Computed values

δ-NbN(100) on a tetragonal SnO(001) substrate by r²SCAN+rVV10 with HSE06 band edges (remark: this method failed a lab check: a barrier's change between two metals on one substrate) → n-type Schottky barrier height -0.267 eV, p-type Schottky barrier height 0.510 eV
rhombohedral Bi4Se3(0001) deposited on body-centered tetragonal In(101) by r²SCAN+rVV10 → work of separation per unit area 0.602 J m⁻², shortest distance across the interface 3.13 Å, contact potential difference 0.571 eV
anti-Ruddlesden–Popper Ca4Bi2O(001) deposited on trigonal SiO2(10-11), coincidence cell 2 by r²SCAN+rVV10 → shortest distance across the interface 2.15 Å
Al0.75Ga0.25As0.875Sb0.125/GaAs heterostructure, coherently strained to (001)-oriented GaAs0.875Sb0.125 by HSE06 + spin-orbit coupling → barrier height for electrons going from Al0.75Ga0.25As0.875Sb0.125 to GaAs -0.320 eV, barrier height for holes going from Al0.75Ga0.25As0.875Sb0.125 to GaAs -0.251 eV, calculated band gap Eg of Al0.75Ga0.25As0.875Sb0.125 1.74 eV, calculated band gap Eg of GaAs 1.16 eV
fcc Ag(111) deposited on MAX-phase Ti2AlN(0001) by r²SCAN+rVV10 → work of separation per unit area 3.69 J m⁻², shortest distance across the interface 2.86 Å, contact potential difference -0.473 eV
P4/mmm MnAl(201) on F-43m GaN(110) by r²SCAN+rVV10 → shortest distance across the interface 1.92 Å, interfacial dipole -0.428 eV
chalcopyrite AgAlTe2 by r2SCAN → formation energy from the elements -0.44 eV per atom
Pm-3m LaZn(110) on F-43m SiC(110) by r²SCAN+rVV10 → shortest distance across the interface 2.12 Å, interfacial dipole -1.96 eV
I4/mmm In(110) on I4/mcm Co2B(101), fit 2 by r²SCAN+rVV10 → work of separation per unit area 2.51 J m⁻², shortest distance across the interface 2.41 Å, contact potential difference -0.535 eV
tetragonal SrS2(112)/tetragonal BaTiO3(100) by r²SCAN+rVV10 with HSE06 band edges → barrier height for holes going from SrS2 to BaTiO3 3.07 eV, barrier height for electrons going from BaTiO3 to SrS2 2.16 eV
rhombohedral CuGaO2(01-12)/c-BN(110) by r²SCAN+rVV10 with HSE06 band edges → barrier height for holes going from CuGaO2 to BN 1.86 eV, barrier height for electrons going from BN to CuGaO2 -1.49 eV
tetragonal AlInAs2(001) [zincblende (100)]/PbFCl-type LaSF(001) by r²SCAN+rVV10 with HSE06 band edges → barrier height for holes going from AlInAs2 to LaSF 2.24 eV, barrier height for electrons going from LaSF to AlInAs2 1.28 eV
trigonal CaMg2N2(0001) deposited on cubic Si(111) by r²SCAN+rVV10 → shortest distance across the interface 1.73 Å
NbC(100)/ML GaTe by r²SCAN+rVV10 with HSE06 band edges (remark: this method failed a lab check: a barrier's change between two contacts, against spectra) → n-type Schottky barrier height 0.319 eV, p-type Schottky barrier height 1.80 eV
F-43m AlAs(110) on Pnma SrHfO3(010), fit 3 by r²SCAN+rVV10 → work of separation per unit area 1.32 J m⁻², shortest distance across the interface 1.83 Å, interfacial dipole 2.31 eV
2D heterostructure WSSe/PtSeS by r²SCAN+rVV10 → adhesion energy 16.4 meV Å⁻², interlayer distance d 3.44 Å, interfacial dipole -0.161 eV
cubic TlBr(110) deposited on cubic CsCl(110) by r²SCAN+rVV10 → work of separation per unit area 0.521 J m⁻², shortest distance across the interface 3.24 Å, interfacial dipole 1.02 eV
MgTa/a-Al2O3 interface by r2SCAN (remark: a learned potential made the glass; this method failed a lab check: effective work function on HfO₂) → eWF 3.48 eV
tetragonal Ta2Ni(211) on a fluorite CaF2(111) substrate by r²SCAN+rVV10 with HSE06 band edges (remark: this method failed a lab check: a barrier's change between two metals on one substrate) → n-type Schottky barrier height 2.87 eV, p-type Schottky barrier height 6.63 eV
bcc V(110) deposited on cubic Fe(110) by r²SCAN+rVV10 → work of separation per unit area 6.06 J m⁻², shortest distance across the interface 2.52 Å, contact potential difference 0.228 eV
hexagonal Zr5Al3C(10-10) deposited on CsCl-type ThTe(100) by r²SCAN+rVV10 → work of separation per unit area 2.82 J m⁻², shortest distance across the interface 3.03 Å, contact potential difference 0.619 eV
2D heterostructure Mg(OH)2/Bi2Se3 by r²SCAN+rVV10 with HSE06 band edges (remark: unreliable, as it has next to no gap) → barrier height for electrons going from Bi2Se3 to Mg(OH)2 4.25 eV
hexagonal Mg(0001) on a rhombohedral Sr3P2O8(0001) substrate by r²SCAN+rVV10 with HSE06 band edges (remark: this method failed a lab check: a barrier's change between two metals on one substrate) → n-type Schottky barrier height 3.19 eV, p-type Schottky barrier height 4.35 eV
Pnma Sr3GeO(100) on Fd-3m Ge(110) by r²SCAN+rVV10 with HSE06 band edges → barrier height for holes going from Sr3GeO to Ge 0.175 eV, barrier height for electrons going from Ge to Sr3GeO 0.162 eV